First-principles data

- ZrAu$_{3}$ (space group Pmmn, #59), in the setting with a < b: RPBE + Boltzmann transport (remark: the same calculation in r2SCAN missed its lab check) electron-phonon resistivity at 373 K along [100] 45.5 uOhm cm, electrical resistivity due to phonon scattering at 373 K, current along b 27.1 uOhm cm, c-axis phonon-limited resistivity at 373 K 58.2 uOhm cm, phonon-limited electrical resistivity at 373 K, averaged over directions 39.5 uOhm cm
- Mo$_{2}$CoB$_{2}$ (space group Immm, #71): r2SCAN + Boltzmann transport (remark: this method missed its lab check) electron-phonon resistivity at 373 K along [100] 27.4 uOhm cm, electrical resistivity due to phonon scattering at 373 K, current along b 21.2 uOhm cm, c-axis phonon-limited resistivity at 373 K 36.2 uOhm cm, phonon-limited electrical resistivity at 373 K, averaged over directions 27.0 uOhm cm
- ZrCo$_{2}$Si$_{2}$ (space group I4/mmm, #139): r2SCAN + Boltzmann transport (remark: this method missed its lab check) electron-phonon resistivity at 373 K along [100] 23.0 uOhm cm, c-axis phonon-limited resistivity at 373 K 9.75 uOhm cm, phonon-limited electrical resistivity at 373 K, averaged over directions 15.8 uOhm cm
- 4H-Ag (space group P63/mmc): PBEsol + Boltzmann transport electron-phonon resistivity at 373 K along [100] 2.33 uOhm cm, c-axis phonon-limited resistivity at 373 K 2.21 uOhm cm, phonon-limited electrical resistivity at 373 K, averaged over directions 2.29 uOhm cm
- TiPt$_{8}$ (space group I4/mmm, #139): r2SCAN with spin–orbit coupling + Boltzmann transport (remark: the same calculation in r2SCAN missed its lab check) electron-phonon resistivity at 373 K along [100] 25.1 uOhm cm, c-axis phonon-limited resistivity at 373 K 20.4 uOhm cm, phonon-limited electrical resistivity at 373 K, averaged over directions 23.3 uOhm cm
- CaPt$_{5}$ (space group P6/mmm, #191): r2SCAN with spin–orbit coupling + Boltzmann transport (remark: the same calculation in r2SCAN missed its lab check) electron-phonon resistivity at 373 K along [100] 35.7 uOhm cm, c-axis phonon-limited resistivity at 373 K 24.1 uOhm cm, phonon-limited electrical resistivity at 373 K, averaged over directions 30.8 uOhm cm
- HfNi$_{2}$Si$_{2}$ (space group I4/mmm, #139): RPBE + Boltzmann transport (remark: the same calculation in r2SCAN missed its lab check) electron-phonon resistivity at 373 K along [100] 21.8 uOhm cm, c-axis phonon-limited resistivity at 373 K 11.8 uOhm cm, phonon-limited electrical resistivity at 373 K, averaged over directions 17.0 uOhm cm
- CrB-type CaSi (space group Cmcm, #63): PBEsol + Boltzmann transport (remark: the same calculation in r2SCAN missed its lab check) electron-phonon resistivity at 373 K along [100] 47.3 uOhm cm, electrical resistivity due to phonon scattering at 373 K, current along b 71.4 uOhm cm, c-axis phonon-limited resistivity at 373 K 26.5 uOhm cm, phonon-limited electrical resistivity at 373 K, averaged over directions 41.2 uOhm cm
- 9R Li (space group R-3m, #166): RPBE + Boltzmann transport electron-phonon resistivity at 373 K along [100] 12.5 uOhm cm, c-axis phonon-limited resistivity at 373 K 11.8 uOhm cm, phonon-limited electrical resistivity at 373 K, averaged over directions 12.2 uOhm cm
- delta-Pd$_{2}$Al$_{3}$: RPBE + Boltzmann transport (remark: the same calculation in r2SCAN missed its lab check) electron-phonon resistivity at 373 K along [100] 8.44 uOhm cm, c-axis phonon-limited resistivity at 373 K 11.5 uOhm cm, phonon-limited electrical resistivity at 373 K, averaged over directions 9.26 uOhm cm
- CaPd$_{2}$P$_{2}$ (space group I4/mmm, #139): PBEsol + Boltzmann transport (remark: the same calculation in r2SCAN missed its lab check) electron-phonon resistivity at 373 K along [100] 34.5 uOhm cm, c-axis phonon-limited resistivity at 373 K 13.6 uOhm cm, phonon-limited electrical resistivity at 373 K, averaged over directions 22.8 uOhm cm
- SrNi$_{2}$Ge (space group P6$_{3}$/mmc, #194): r2SCAN + Boltzmann transport (remark: this method missed its lab check) electron-phonon resistivity at 373 K along [100] 10.0 uOhm cm, c-axis phonon-limited resistivity at 373 K 152 uOhm cm, phonon-limited electrical resistivity at 373 K, averaged over directions 14.5 uOhm cm
- SnP (space group I4mm): RPBE + Boltzmann transport (remark: the same calculation in r2SCAN missed its lab check) electron-phonon resistivity at 373 K along [100] 9.80 uOhm cm, c-axis phonon-limited resistivity at 373 K 87.8 uOhm cm, phonon-limited electrical resistivity at 373 K, averaged over directions 13.9 uOhm cm
- Au$_{2}$Be (space group I4/mmm, #139): r2SCAN with spin–orbit coupling + Boltzmann transport (remark: the same calculation in r2SCAN missed its lab check) electron-phonon resistivity at 373 K along [100] 12.3 uOhm cm, c-axis phonon-limited resistivity at 373 K 12.7 uOhm cm, phonon-limited electrical resistivity at 373 K, averaged over directions 12.4 uOhm cm
- D022 VNi$_{3}$: PBEsol + Boltzmann transport (remark: the same calculation in r2SCAN missed its lab check) electron-phonon resistivity at 373 K along [100] 18.3 uOhm cm, c-axis phonon-limited resistivity at 373 K 17.6 uOhm cm, phonon-limited electrical resistivity at 373 K, averaged over directions 18.1 uOhm cm
- MgPd5P (space group P4/mmm): r2SCAN + Boltzmann transport (remark: this method missed its lab check) electron-phonon resistivity at 373 K along [100] 16.3 uOhm cm, c-axis phonon-limited resistivity at 373 K 11.1 uOhm cm, phonon-limited electrical resistivity at 373 K, averaged over directions 14.1 uOhm cm